Computed values

formula & case & method & remark & energy of the initial state relative to the neutral site alone and HF in the gas [eV] \\
\hline
O-vacancy defect near the interface of an amorphous Al2O3 film on amorphous SiO2 & 6.1 Å into the amorphous SiO2 from interface 1, total charge 0, reaction: among the atoms of Si-Si + HF, a step that breaks F-H and forms Si-H and Si-F & HSE06 & one path at one site in one model; may include a change elsewhere in the stack; the reactants have a lower arrangement; not checked against measurements & -0.03 \\